AlCl3/r-SnO2(110) (clean), non-dissociative adsorption, θ = 0.78 nm⁻² by r²SCAN+rVV10 (remark: partly dissociated, with a bond stretched by over 18%) -> min. d(Cl–Sn), adsorbate Cl to surface Sn 2.47 Å, min. d(Al–O), adsorbate Al to surface O 1.90 Å, largest Al-Cl bond length change upon adsorption 0.399 Å